Calculated properties

| Crystal | Space group | Case | Method | Remark | Result |
|---|---|---|---|---|---|
| amorphous In-Zn-O with In:Zn = 1:3 | - | O atom (of those within 4 Å) whose 1s level changes most at an O vacancy holding one H (charge -1; with two electrons trapped on metals) | LAK ΔSCF on r2SCAN geometries | not checked against measurements; a learned potential made the glass; without the cell's charged background, about 0.2 eV higher per unit of positive charge; most sites may ionize in a larger cell; some sites include a lasting rearrangement of the glass; most sites are probably less stable than at charge +1 | avg. ΔBE(O 1s) (9 sites, vs. mean O BE of the defect-free film) -0.42 eV; O 1s chemical shift with respect to the average O 1s binding energy in the defect-free film, lowest of 9 sites -1.21 eV; maximum ΔE_B(O 1s) over 9 sites, referenced to the mean for O in the defect-free film 0.79 eV |
| Cu2O(100) with 5.6 bridging OH per nm² (a model of copper's native oxide), carrying the product of O-H* + Ru(PhEt)(Et-chd) → O-Ru(PhEt)(Et-chd·H)* | - | reaction Ru(PhEt)(Et-chd·H)* + H2 → RuH(PhEt)(Et-chd·H)* + H* (with that H on an atom that held the fragment), supercell area of 1.43 nm² | r2SCAN+rVV10 | not checked against measurements; a lower path may exist | surface reaction barrier starting from the adsorbed state 1.18 eV; energy of the transition state with respect to the separated reactants 1.08 eV |
| amorphous InGaZnO4 cooled from the melt at 270 K/ps | - | Zn atom (bonded to 4 O at 1.94 to 2.01 Å), undefected host, quenched structure no. 5 | LAK on r2SCAN geometries | such values missed their lab check; a learned potential made the glass | ⁶⁷Zn quadrupole coupling C_Q (eQV_zz/h) 18.5 MHz |
| Al2Ta3C | P4132 | r²SCAN geometry | r2SCAN + Boltzmann transport with a constant mean free path | not checked against measurements | three-axis-averaged transverse orbital Δρ/ρ(0) at Bℓ = 100 T nm (ℓ the mean free path) 4.5 %; three-axis-averaged transverse orbital Δρ/ρ(0) at Bℓ = 1000 T nm (ℓ the mean free path) 150 %; orbital LMR at B × MFP = 100 T nm (mean of three axes) 1.7 %; orbital LMR at B × MFP = 1000 T nm (mean of three axes) 23 % |
| MoO2Cl2 adsorbed on hydroxylated monoclinic HfO2(-111), with 2.3 terminal OH, 2.3 bridging OH and 2.3 H2O per nm² | - | coverage 0.76 per nm², intact | RPBE-D3//r2SCAN+rVV10 | not checked against measurements; a bond of the surface opens | E_ad (negative values indicate attraction to the surface) -1.43 eV |
| atomic Cl adsorbed on Mo/Si-terminated tetragonal MoSi2(110) | - | - | rev-vdW-DF2 | - | ΔZPVE on adsorption 0.03 eV; net charge of the adsorbed species by Bader analysis -0.56 e; adsorption-induced work function shift Δφ for a surface area of 1.25 nm² per adsorbate 0.41 eV; upper end of the adsorbate's harmonic vibrational spectrum 274 cm⁻¹ |
| reaction Mo((CH3)3CN)2(N(CH3)2)2* → Mo((CH3)3CN)2(N(CH3)2)* + N(CH3)2* on Mo(110) precovered with 24.0 B per nm² | - | A = 1.75 nm² | rev-vdW-DF2 | this method missed its lab check on clean surfaces' barriers; the search may have missed a lower arrangement of the layer; it binds differently on the clean surface | transition-state destabilization relative to the clean surface, both energies referenced to the gas (positive = less stable) 0.46 eV |
| gas-phase dissociative ionization e⁻ + AsH2(SMe) → AsH(SMe)⁺ + H + 2 e⁻ | - | - | PBE0-D3(BJ)//ωB97X-D3(BJ) | not checked against measurements | 0 K thermochemical limit for the reaction 10.37 eV |
| Ru(chd)(CO)3 adsorbed on Ru(10-15) | - | chd: 1,3-cyclohexadiene | rev-vdW-DF2 | this method missed its lab check; some starts fell apart, so it may be short-lived | adsorption energy, with more negative values meaning stronger binding -4.08 eV; E_form using solid Ru and CH4, H2O and H2 gases as references 7.94 eV |
| the reaction Nb(CH3)3Cl2* → Nb(CH3)2Cl2* + CH3* on NbSi2(10-12) | - | - | non-spin-polarized r2SCAN+rVV10//rev-vdW-DF2 in VASP | the same calculation in rev-vdW-DF2 missed its lab check; these minima needn't be the lowest | intrinsic forward barrier from the minimum immediately before the transition state 0.109 eV; barrier of the reverse reaction from the nearest minimum on the product side of the transition state 1.178 eV |
| gas-phase dissociative electron attachment e⁻ + WOF4(OMe2) → WOF3(OMe2)⁻ (as loosely held pieces) + F | - | - | PBE0-D3(BJ)//ωB97X-D3(BJ) | not checked against measurements; a ground state's spin is unsure | 0 K thermochemical limit for the reaction 3.57 eV |
| gas-phase dissociation InMe(NMe2)2 → InMe(NMe2) + NMe2 | - | - | ωB97M-V//ωB97X-D3(BJ) | not checked against measurements | BDE(0 K) 2.50 eV |